First-principles data

| Formula | Space group | System | Method | Remark | Result |
|---|---|---|---|---|---|
| Sn5Ge3 | P-43m | - | PBEsol | - | density of states within about 0.2 eV of the Fermi level 0.065 states/eV per atom; shear modulus (Hill average) 27.31 GPa; Young's modulus (Hill average) 69.08 GPa; elastic constant C11 75.12 GPa; elastic constant C12 35.85 GPa; elastic constant C44 34.06 GPa |
| Ti$_{2}$WZrN$_{4}$ | No. 164 | - | revTPSS | - | density of states within about 0.2 eV of the Fermi level 0.538 states/eV per atom |
| Y$_{2}$AgGe$_{2}$ | No. 127 | - | r2SCAN | - | density of states within about 0.2 eV of the Fermi level 0.463 states/eV per atom |
| MnBi2P2I2 | R-3m | -0.5% biaxial strain in the (0001) plane | rev-vdW-DF2 | doubtful | density of states within about 0.2 eV of the Fermi level 0.165 states/eV per atom; spin polarisation near the Fermi level -14.00 % |
| Ni$_{3}$Co$_{4}$Mn | No. 115 | - | LDA | - | density of states within about 0.2 eV of the Fermi level 1.137 states/eV per atom; spin polarisation near the Fermi level -18.31 %; largest spin moment on one atom 2.760 μB |
| AlSb | Pmmn | -1.6% biaxial strain in the (100) plane | r2SCAN | - | density of states within about 0.2 eV of the Fermi level 0.485 states/eV per atom; mean Fermi velocity 7.108 10⁵ m/s; energy relative to the unstrained cell 2.670 meV/atom; mean in-plane stress, positive in tension -1.541 GPa |
| TlCuO$_{2}$ | No. 166 | constrained to the NaTlO$_{2}$ lattice | PBEsol | - | density of states within about 0.2 eV of the Fermi level 0.760 states/eV per atom; mean Fermi velocity 2.653 10⁵ m/s |
| Al$_{3}$Zr$_{4}$ | No. 191 | +2.4% biaxial (0001) strain at constant perpendicular cell length | PW91 | - | density of states within about 0.2 eV of the Fermi level 0.516 states/eV per atom |
| HfTaC2 | P4/mmm | at 20 GPa | PBEsol | - | density of states within about 0.2 eV of the Fermi level 0.261 states/eV per atom |
| NbTaC2 | R-3m | - | PBE | - | density of states within about 0.2 eV of the Fermi level 0.345 states/eV per atom; mean Fermi velocity 7.355 10⁵ m/s |
| ZnInGe | F-43m | - | r2SCAN | - | density of states within about 0.2 eV of the Fermi level 0.480 states/eV per atom; mean Fermi velocity 9.534 10⁵ m/s |
| hcp palladium | No. 194 | +1% (10-10) biaxial strain | PBEsol | - | density of states within about 0.2 eV of the Fermi level 2.290 states/eV per atom; mean Fermi velocity 2.567 10⁵ m/s; energy relative to the unstrained cell 1.704 meV/atom; mean in-plane stress, positive in tension 2.273 GPa |